Calculations on F_O (site 8 of 9) in La4Y2O9 in P1 (1 of 18 replaced) with HSE06 yield a calculated width of the largest electronic gap close to E_F of 3.780 eV, a calculated occupied-unoccupied gap of 1.166 eV, a net magnetic moment of the simulation cell (spin only) of 1 μB and a maximum spin magnetic moment on a single atom of 0.066 μB.

Calculations on Sr substituting for La in Mg2LaAg in F-43m (1 in 8) with LDA (remark: doubtful: it includes the strain energy of another functional's geometry) yield a substitution energy E_sub of 0.64 eV.

With r2SCAN+SOC, we obtain for a BaLa2Zn3(110) slab in P4/mmm (8.0 Å thick film) (remark: doubtful: it includes the strain energy of another functional's geometry) a surface energy σ of 0.69 J/m².

Calculations on a film, in (001) orientation, of GdP (thickness t ≈ 8 Å) with PBEsol yield a net spin moment of 3.50 Bohr magnetons per atom.